- amorphous Si39N36C25 at 3.017 g/cm³: r2SCAN+rVV10 (remark: a learned potential made the glass) pressure 1.1 GPa
- amorphous B45Si32N23 at 2.459 g/cm³: r2SCAN+rVV10 (remark: a learned potential made the glass; the alloy has partly unmixed) pressure -0.1 GPa
- amorphous B67H24N9 at 1.426 g/cm³: r2SCAN+rVV10 (remark: a learned potential made the glass) pressure -1.2 GPa
- amorphous C60Si40 at 2.815 g/cm³: r2SCAN+rVV10 (remark: a learned potential made the glass) pressure -7.2 GPa
- glassy Si45N55 (at.%, mass density 2.714 g cm⁻³): r2SCAN+rVV10 (remark: a learned potential made the glass) pressure -8.1 GPa
- glassy Si94N6 (at.%, mass density 2.399 g cm⁻³): r2SCAN+rVV10 (remark: a learned potential made the glass) pressure 1.0 GPa
- glassy Si43N31H26 (mass density 1.986 g cm⁻³): r2SCAN+rVV10 (remark: a learned potential made the glass) pressure -2.1 GPa
- glassy Si73H16B11 (mass density 2.262 g cm⁻³): r2SCAN+rVV10 (remark: a learned potential made the glass) pressure 1.4 GPa
- amorphous B48N39C8H5 at 3.013 g/cm³: r2SCAN+rVV10 (remark: a learned potential made the glass; the glass is under strong stress) pressure 11.6 GPa
- glassy Si55B29H11C5 (mass density 2.268 g cm⁻³): r2SCAN+rVV10 (remark: a learned potential made the glass) pressure -0.4 GPa
- glassy C84H11Si5 (mass density 2.723 g cm⁻³): r2SCAN+rVV10 (remark: a learned potential made the glass) pressure 6.9 GPa
- glassy Si54N46 (at.%, mass density 2.952 g cm⁻³): r2SCAN+rVV10 (remark: a learned potential made the glass) pressure 1.6 GPa
- glassy C (mass density 2.484 g cm⁻³): r2SCAN+rVV10 (remark: a learned potential made the glass) pressure 3.0 GPa
- glassy C90Si10 (mass density 3.235 g cm⁻³): r2SCAN+rVV10 (remark: a learned potential made the glass) pressure 9.8 GPa
- glassy C56H44 (mass density 1.779 g cm⁻³): r2SCAN+rVV10 (remark: a learned potential made the glass) pressure 7.6 GPa
- glassy B55N23H22 (mass density 2.413 g cm⁻³): r2SCAN+rVV10 (remark: a learned potential made the glass) pressure 9.2 GPa